Calculated properties

Within r2SCAN-D4//ωB97X-D3(BJ), the gas-phase dissociative electron attachment e⁻ + As(NEt2)2(OH) → As(NEt2)2 + OH⁻ (remark: not checked against measurements) is found to have a thermochemical threshold at 0 K of 1.86 eV.
Within PBE0-D3(BJ)//ωB97X-D3(BJ), the gas-phase dissociative ionization e⁻ + Sc(NMe2)2(OH) → Sc(NMe2)2 + OH⁺ + 2 e⁻ (remark: not checked against measurements) is found to have a thermochemical threshold at 0 K of 18.31 eV.
Within r2SCAN-D4//ωB97X-D3(BJ), the gas-phase dissociative ionization e⁻ + P(OH)(OiPr)2 → P(OiPr)2⁺ + OH + 2 e⁻ (remark: not checked against measurements) is found to have a thermochemical threshold at 0 K of 10.34 eV.
the gas-phase ion-pair formation e⁻ + YEt2(NH2) → YEt2⁺ + NH2⁻ + e⁻ was studied in PBE0-D3(BJ)//ωB97X-D3(BJ) (remark: not checked against measurements), where its thermochemical threshold at 0 K equals 8.70 eV.
the gas-phase dissociative ionization e⁻ + CrO2(OiPr)2 → CrO(OiPr)2⁺ + O + 2 e⁻ was studied in r2SCAN-D4//ωB97X-D3(BJ) (remark: not checked against measurements; the double hybrid and the other functionals disagree), where its thermochemical threshold at 0 K equals 12.82 eV.
the gas-phase dissociative electron attachment e⁻ + MgCp(tBu) → Mg(tBu) + Cp⁻ was studied in B2GP-PLYP-D3(BJ)//ωB97X-D3(BJ) (remark: not checked against measurements), where its thermochemical threshold at 0 K equals 1.73 eV.
Within CCSD(T)//ωB97X-D3(BJ), the reaction MoCl5(SH)(g) + e⁻ → MoCl4(SH)⁻(g) + Cl(g) (remark: not checked against measurements; some of this molecule's thresholds have a large triples correction) is found to have a thermochemical threshold at 0 K of -2.81 eV.
the gas-phase dissociative electron attachment e⁻ + SbH2(NHtBu) → SbH(NHtBu)⁻ + H was studied in ωB97M-V//ωB97X-D3(BJ) (remark: not checked against measurements), where its thermochemical threshold at 0 K equals 1.52 eV.